First-principles data

Q: What does AM05 give for neutral Ga$_{B}$ in As$_{5}$BGa$_{4}$ (#82) (40-atom cell, μ$_{i}$ = μ$_{i}$(pure element)) (remark: doubtful: it includes the strain energy of another functional's geometry)?
A: The formation energy is -0.49 eV.